DFT results

MoNbS4 (P-6m2), -1.2% biaxial strain in the (0001) plane
functional: GFN1-xTB (tight binding)
atomic volume: 16.7 A^3/atom

CrGaS2Cl2, isolated sheet, lattice parameters set to CrGaS2Br2 values
functional: DFT-r2SCAN
net magnetic moment μ: 0.50 μB per atom

HgGa2S4 (Ama2)
functional: SevenNet-l3i5 (machine-learned potential)
E_form: -0.50 eV per atom

CaBi2SnO6 (R-3), +1.5% biaxial strain in the (0001) plane, other dimensions held
functional: DFT-PBE
remark: doubtful
electron band mass: 0.74 m₀